First-principles data

free-standing ZrO2 slab (parent phase: antipolar orthorhombic Pbca, orientation: (001), cation layers: 6), hkl with respect to a = 10.1 Å, b = 5.3 Å, c = 5.1 Å, bare surfaces, 1 Al on Zr sites and 1 interstitial H per 53 Å² supercell, dopants in cation layer 2 from the surface
functional: r2SCAN+rVV10
remark: not checked against measurements; includes a lasting rearrangement of the host
site-averaged aluminum effective coordination number: 4.8
average bond length around aluminum: 1.844 Å
average Bader charge of Al: 2.50 e
shortest Al–H distance: 2.64 Å
average change in bond vectors far from the dopants: 0.02 Å

unsupported 6-cation-layer (010) slab cleaved from ferroelectric o-HfO2 (Pca21), polar axis c, 2×1 cell, bare, doped with 1 Al for Hf and 1 interstitial H per 53 Å² cell, dopants in the outermost cation layer at the face with the higher vacuum level before doping
functional: r2SCAN+rVV10
remark: not checked against measurements
site-averaged aluminum effective coordination number: 4.8
average bond length around aluminum: 1.841 Å
average Bader charge of Al: 2.50 e
shortest Al–H distance: 2.49 Å
average change in bond vectors far from the dopants: 0.01 Å